Computed values

Within DFT-r2SCAN, famatinite-type AsCu3Se4 (ε_biax = +1% in the (001) plane) is found to have a strain perpendicular to the (001) plane of -1.271 %.

Within DFT-PBEsol, Cd2SSe [P-4m2] (+1.5% biaxial strain in the (001) plane) is found to have a strain perpendicular to the (001) plane of -2.242 %.

CuO6Sr2Te [I4/m] (ε_biax = +0.8% in the (001) plane) was studied in DFT-r2SCAN, where its strain perpendicular to the (001) plane equals -1.002 %.

Within DFT-r2SCAN, NbAg [P4/nmm] (+0.5% biaxial strain in the (001) plane) is found to have a strain perpendicular to the (001) plane of -0.525 %.

PdAuAg6 [P4/mmm] (-1.6% biaxial strain in the (001) plane) was studied in DFT-r2SCAN, where its strain perpendicular to the (001) plane equals 2.272 %.

Within DFT-PBE, rutile O2Sn [P4_2/mnm] (ε_biax = +1% in the (001) plane) is found to have a strain perpendicular to the (001) plane of -0.658 %.

PbSeSnTe [P4/mmm] (ε_biax = +1.5% in the (001) plane) was studied in DFT-PBE, where its strain perpendicular to the (001) plane equals -0.220 %.

Within PBE+D3(BJ), AgO4I [I-42m] (+1% biaxial strain in the (001) plane) is found to have a strain perpendicular to the (001) plane of -1.182 %.

BaPt2S3 [P4_12_12] (ε_biax = +0.8% in the (001) plane) was studied in DFT-PBE, where its strain perpendicular to the (001) plane equals -0.666 %.

PbCd2F6 [I4/mmm] (+1.5% biaxial strain in the (001) plane) was studied in DFT-PBE, where its strain perpendicular to the (001) plane equals -1.096 %.

Within DFT-PBE, O4PSc [I-4] (ε_biax = +1.6% in the (001) plane) is found to have a strain perpendicular to the (001) plane of -2.575 %.

Within DFT-PBEsol, LaMn2Si2 [I4/mmm] (+3% biaxial strain in the (001) plane) is found to have a strain perpendicular to the (001) plane of -3.093 %.

ordered CuIn0.5Ga0.5Se2 [I-4] (ε_biax = -3% in the (001) plane) was studied in DFT-PBE, where its strain perpendicular to the (001) plane equals 3.628 %.

Within DFT-PBE, Ni3P8Ti4 [P-4m2] (ε_biax = -2.4% in the (001) plane) is found to have a strain perpendicular to the (001) plane of 2.441 %.

CdMn5Se [P4/mmm] (ε_biax = -0.8% in the (001) plane) was studied in DFT-PBEsol, where its strain perpendicular to the (001) plane equals 0.871 %.

Within DFT-PBE, BiCuS2 [Pnma] (ε_biax = +2.4% in the (001) plane) (remark: doubtful) is found to have a strain perpendicular to the (001) plane of -2.319 %.